1. (NH4)2HPO4 in P2_1/c: r2SCAN+rVV10 electron density of states mass 0.51 m_e, effective density of conduction states at 300 K 9.1e+18 per cm³, distance to the next conduction band 1.47 eV, hole mass 25 m_e, hole density of states mass 19 m_e, effective density of valence states at 300 K 2.1e+21 per cm³
2. KSnAsS5 in Pbam: r2SCAN+rVV10 hole mass (along c) 1.1 m_e, hole mass (along a) 8.6 m_e, hole mass (along b) 9.1 m_e